LaNiRhSn2 [P4/nmm] | DFT-LDA (remark: doubtful: it includes the strain energy of another functional's geometry) | E_f: -0.7 eV per atom